Computed values

DFT (PBE) gives MnGe4Se2Te3 (I4mm) a largest spin moment on one atom of 4.235 μB.